First-principles data

crystal & system & theory & remark & result \\
\hline
monoclinic zirconium oxide & Ge_Zr–Ta_Zr, charge 0, spin 1/2, about C1 symmetry, nucleus: Ge with 3 O at 1.84 to 1.86 Å, part of the defect and with the most spin & r2SCAN on HSE06 geometries & this charge is never the stable one & quadrupole coupling eQVzz/h of ⁷³Ge 31.2 MHz; net spin on the atom (in its Voronoi cell) 0.474 electrons \\
amorphous In-Zn oxide (In:Zn = 1:2) & In atom (bonded to 6 O and 1 H; to 6 O without the defect; 2.19 Å from the defect) at interstitial H (charge -1; as H on metal; nearest metals Zn at 1.6 Å, In at 2.2 Å, Zn at 2.4 Å, In at 3.1 Å and Zn at 3.1 Å) & DFT (r2SCAN) & such values missed their lab check, which had only other elements; a learned potential made the glass; usually not the lowest form at this charge & quadrupole coupling C_Q of ¹¹⁵In -119 MHz; field-gradient asymmetry η 0.88 \\
rock salt ZnO with Ce on 4.17% of the cation sites and compensating vacancies on 4.17% of the cation sites & stress-free, one quasi-random Zn44Ce2O48 cell & HSE06 on r2SCAN+rVV10 geometries & not checked against measurements & highest filled level relative to the wurtzite phase's (aligned at the anions) 0.10 eV; lowest empty level relative to the wurtzite phase's (aligned at the anions) 0.28 eV \\
amorphous indium gallium zinc oxide with an atomic ratio of In:Ga:Zn = 2:1:2 & Zn atom (bonded to 4 O at 1.95 to 2.05 Å), undefected host, quenched structure no. 7 & HSE06 on r2SCAN geometries & such values missed their lab check; a learned potential made the glass & quadrupole coupling C_Q of ⁶⁷Zn 8.1 MHz \\